Calculated properties

1. amorphous InGaZnO4 of low density (4.75 g/cm³), O atom (bonded to 1 In and 2 Ga; 2.99 Å from the defect) at interstitial H (charge -1; as H on metal; nearest metals In at 1.9 Å, In at 1.9 Å, Ga at 3.2 Å, Ga at 3.2 Å and Zn at 3.3 Å): DFT-r2SCAN (remark: such values missed their lab check; a learned potential made the glass; usually not the lowest form at this charge; includes a lasting rearrangement of the glass) quadrupole coupling C_Q of ¹⁷O 5.22 MHz, field-gradient asymmetry η 0.41